Calculated properties

Crystal  Space group  Case  Theory  Remark  Result
Hf2ZrNbN4  #65  -  r²SCAN  -  D(E) averaged from about 0.4 eV below to about 0.4 eV above EF 0.341 states/eV per atom
ZrSeTe  P3m1  sheet, 5 layers  PBE+D3(BJ)  -  D(E) averaged from about 0.2 eV below to about 0.2 eV above EF 0.254 states/eV per atom
Fe7NiB4  #38  -  SevenNet-l3i5 (machine-learned potential)  -  bulk elastic modulus 222 GPa
ZrCu2Cd  Fm-3m  Au substituting for Cu, 1 in 16  PBE  -  a 6.433 Å; mean distance between the dopant and its 8 nearest neighbours 2.845 Å; relative change in mean atomic volume 1.328 %
LiI (lithium iodide)  -  (001) surface slab, roughly 15 Å in thickness, outermost Li sites occupied by Ag  PBE  -  IP 4.98 eV
ZnGeBr6  #146  2D sheet, 5 layers thick  PBEsol+D3  doubtful  conduction band minimum below the vacuum level 5.70 eV
PbSnO2  #99  2D sheet, 1-layer  r²SCAN  -  calculated band-gap energy 2.91 eV
CdSnP2 (cadmium tin phosphide)  #160  (11-20)-oriented surface, 8.3 Å slab  MACE-MPA-0 (machine-learned potential)  -  surface energy γ 0.40 J m⁻²
In2GaTe2Se  P3m1  (11-20) surface, 4.2 Å film  PBEsol  -  surface energy γ 0.26 J m⁻²
Pb2ZrTiO6 (PZT 50/50)  #44  neutral Ti_Zr, 40 atoms per supercell, pure elements as reference  PBEsol  doubtful: it includes the strain energy of another functional's geometry  defect formation enthalpy ΔHf 1.08 eV
NiCu2  #71  (010)-oriented surface, 5.4 Å slab  MEAM (force field)  -  surface energy γ 1.51 J m⁻²
Mg2MnB6  C2/m  (001) surface, 18.6 Å film  PBE  -  surface energy γ 1.74 J m⁻²
BaTaS3  #194  (10-10)-oriented surface, 11.8 Å slab  PBE  doubtful: it includes the strain energy of another functional's geometry  surface energy γ 0.28 J m⁻²
Si2GeO6  #21  -  r²SCAN  -  atomic volume 14.5 Å³ per atom
VCo2Si6  #164  Sn_Si (next to 1 Co, 3 Si and 3 V), 1 of 24 replaced  LDA  -  D(E) averaged from about 0.4 eV below to about 0.4 eV above EF 0.492 states/eV per atom
YSc3AlN5  Cm  -  revTPSS  doubtful: it includes the strain energy of another functional's geometry  ΔHf -1.68 eV/atom